DFT results

According to r²SCAN+D3(BJ), a Nb atom occupying a Ta lattice site (Nb<sub>Ta</sub>) (site 1 of 2) in 4Hb-tantalum(IV) sulfide (1 in 12) has a density of states N(E) averaged over approximately E<sub>F</sub> ± 0.4 eV of 0.515 states/eV per atom.